DFT results

According to rMS-RPBEl, PtIrTiMg (1 0 0) [I-4m2] (4.1 Å film) (remark: doubtful: it includes the strain energy of another functional's geometry) has a surface energy of 1.79 J m-2.

According to HSE06, RuCa2H6 [Fm-3m] has an a-axis lattice constant of 7.185 Å, a D_calc of 3.354 g/cc, a nearest-neighbor distance averaged over all atoms of 1.889 Å and a minimum interatomic distance of 1.703 Å. Experiment gives RuCa2H6 (Fm-3m) a = 7.24 Å (fluorite-type metal lattice, X-ray powder diffraction) and a density of 3.32 g/cm³ (fluorite-type metal lattice).

At the PBEsol level, Hf substituting for Ca in CaIrB [C2/m] (1 in 12) shows a substitution energy of 0.81 eV.

At the r2SCAN+D3(BJ) level, the (10-10) surface of LaRhIn [P-62m] (13.1 Å film) shows a theoretical band gap of 0.00 eV.

At the HSE06 level, SnCoMnTi [F-43m] shows an a-axis lattice constant of 6.000 Å, a D_calc of 8.623 g/cc, a nearest-neighbor distance averaged over all atoms of 2.598 Å and a mean bond length at the Sn site for 8-fold coordination of 2.598 Å.

At the HSEsol level, TiAl2 [Pmmn] shows a theoretical band gap of 0.00 eV.

According to r2SCAN, CuAg3La4 (1 1 0) [P4/mmm] (13.1 Å film) has a theoretical band gap of 0.00 eV.

At the HISS level, a 2D slab of Mn2PbBr6 [C2/m] (2 layers) shows an ionization potential of 7.65 eV.